Calculations on an unsupported (001) film with a thickness of 1.7 nm, made of TiSi2 (#70) (thickness of 8 atomic layers, lattice parameters ordered a < b < c) with r2SCAN meta-GGA yield an optimized spacing between layers 1 and 2, counted from the top surface of 2.121 Å, an optimized spacing between layers 2 and 3, counted from the top surface of 2.143 Å and an optimized spacing between layers 3 and 4, counted from the top surface of 2.121 Å.
With r2SCAN meta-GGA, we obtain for an unsupported (0001) film with a thickness of 1.07 nm, made of Ru (#194) (5-atomic-layer slab, ordered H adsorption on the top side at a coverage of 7.9 × 10¹⁴ atoms/cm²) an optimized spacing between layers 1 and 2, counted from the top surface of 2.085 Å, an optimized spacing between layers 2 and 3, counted from the top surface of 2.142 Å and an optimized spacing between layers 3 and 4, counted from the top surface of 2.153 Å.
Calculations on an unsupported (100) film with a thickness of 3.08 nm, made of Ag (#225) (15 monolayers) with r2SCAN meta-GGA yield an optimized spacing between layers 1 and 2, counted from the top surface of 2.009 Å, an optimized spacing between layers 2 and 3, counted from the top surface of 2.057 Å and an optimized spacing between layers 3 and 4, counted from the top surface of 2.057 Å.
Calculations on an unsupported (111) film with a thickness of 2.22 nm, made of Ir (#225) (10 monolayers) with r2SCAN meta-GGA yield an optimized spacing between layers 1 and 2, counted from the top surface of 2.173 Å, an optimized spacing between layers 2 and 3, counted from the top surface of 2.212 Å and an optimized spacing between layers 3 and 4, counted from the top surface of 2.233 Å.
With r2SCAN meta-GGA, we obtain for an unsupported (100) film with a thickness of 0.72 nm, made of AlNi (#221) (5 atomic planes, Al termination on each side, ordered N adsorption on the top surface at 6.1 atoms nm⁻²) an optimized spacing between layers 1 and 2, counted from the top surface of 1.491 Å, an optimized spacing between layers 2 and 3, counted from the top surface of 1.446 Å and an optimized spacing between layers 3 and 4, counted from the top surface of 1.489 Å.
With r2SCAN meta-GGA, we obtain for a free-standing 1.19 nm thick (101) film of MoSi2 (I4/mmm) (12 atomic layers, both faces Si-terminated and cut 0.99 Å above the next Mo layer) an optimized spacing between layers 1 and 2, counted from the top surface of 0.888 Å, an optimized spacing between layers 2 and 3, counted from the top surface of 0.905 Å and an optimized spacing between layers 3 and 4, counted from the top surface of 0.981 Å.
With r2SCAN meta-GGA, we obtain for an unsupported (110) film with a thickness of 0.67 nm, made of Mo (#229) (3 monolayers) an optimized spacing between layers 1 and 2, counted from the top surface of 2.147 Å and an optimized spacing between layers 2 and 3, counted from the top surface of 2.147 Å.
Calculations on an unsupported (0001) film with a thickness of 0.99 nm, made of WC (#187) (7-layer slab, W-terminated on both sides) with r2SCAN meta-GGA yield an optimized spacing between layers 1 and 2, counted from the top surface of 1.356 Å, an optimized spacing between layers 2 and 3, counted from the top surface of 1.439 Å and an optimized spacing between layers 3 and 4, counted from the top surface of 1.422 Å.
With r2SCAN meta-GGA, we obtain for an unsupported (100) film with a thickness of 2.93 nm, made of AlPt (#198) (24 atomic layers, both surfaces Al/Pt-terminated and cleaved 0.92 Å above the next Al/Pt layer) an optimized spacing between layers 1 and 2, counted from the top surface of 0.731 Å, an optimized spacing between layers 2 and 3, counted from the top surface of 1.616 Å and an optimized spacing between layers 3 and 4, counted from the top surface of 0.859 Å.
Calculations on an unsupported (100) film with a thickness of 1.91 nm, made of TiN (#225) (9 monolayers) with r2SCAN meta-GGA yield an optimized spacing between layers 1 and 2, counted from the top surface of 2.090 Å, an optimized spacing between layers 2 and 3, counted from the top surface of 2.112 Å and an optimized spacing between layers 3 and 4, counted from the top surface of 2.129 Å.
Calculations on an unsupported (110) film with a thickness of 0.76 nm, made of Cu (#225) (6-atomic-layer slab, ordered Cl adsorption on the top side at a coverage of 5.5 × 10¹⁴ atoms/cm²) with r2SCAN meta-GGA yield an optimized spacing between layers 1 and 2, counted from the top surface of 1.256 Å, an optimized spacing between layers 2 and 3, counted from the top surface of 1.235 Å and an optimized spacing between layers 3 and 4, counted from the top surface of 1.281 Å.
Calculations on a free-standing 3.07 nm thick (111) film of CoSi2 (Fm-3m) (30 atomic layers, both faces Si-terminated and cut 0.77 Å above the next Co layer, with 8.2 N atoms/nm² adsorbed in an ordered layer on the top face) with r2SCAN meta-GGA (remark: the adsorbed layer is unstable against desorbing as molecules) yield an optimized spacing between layers 1 and 2, counted from the top surface of 0.991 Å, an optimized spacing between layers 2 and 3, counted from the top surface of 0.777 Å and an optimized spacing between layers 3 and 4, counted from the top surface of 1.503 Å.
With r2SCAN meta-GGA, we obtain for an unsupported (0001) film with a thickness of 1.01 nm, made of TaN (#187) (7-layer slab, Ta-terminated on both sides) (remark: magnetic here, unlike the bulk, perhaps spuriously) an optimized spacing between layers 1 and 2, counted from the top surface of 1.467 Å, an optimized spacing between layers 2 and 3, counted from the top surface of 1.416 Å and an optimized spacing between layers 3 and 4, counted from the top surface of 1.450 Å.
With r2SCAN meta-GGA, we obtain for an unsupported (111) film with a thickness of 0.54 nm, made of RhSi (#198) (8-atomic-layer slab, asymmetrically terminated, top ending in Rh and truncated 0.81 Å above the next Si layer) an optimized spacing between layers 1 and 2, counted from the top surface of 0.546 Å, an optimized spacing between layers 2 and 3, counted from the top surface of 0.755 Å and an optimized spacing between layers 3 and 4, counted from the top surface of 0.983 Å.
With r2SCAN meta-GGA, we obtain for an unsupported (110) film with a thickness of 0.99 nm, made of Al2Cu (#140) (9 atomic planes thick, aluminum outermost on each side, initially 1.35 Å from the aluminum plane beneath) an optimized spacing between layers 1 and 2, counted from the top surface of 1.229 Å, an optimized spacing between layers 2 and 3, counted from the top surface of 0.913 Å and an optimized spacing between layers 3 and 4, counted from the top surface of 0.721 Å.
With r2SCAN meta-GGA, we obtain for a free-standing 0.46 nm thick (111) film of Mo3Al (Pm-3n) (7 atomic layers, both faces Al-terminated) an optimized spacing between layers 1 and 2, counted from the top surface of 0.794 Å, an optimized spacing between layers 2 and 3, counted from the top surface of 0.151 Å and an optimized spacing between layers 3 and 4, counted from the top surface of 0.987 Å.
With r2SCAN meta-GGA, we obtain for a free-standing 0.61 nm thick (100) film of Al3Sc (Pm-3m) (3 atomic layers, both faces Al-terminated, with 6 H atoms/nm² adsorbed in an ordered layer on the top face) an optimized spacing between layers 1 and 2, counted from the top surface of 2.066 Å and an optimized spacing between layers 2 and 3, counted from the top surface of 2.047 Å.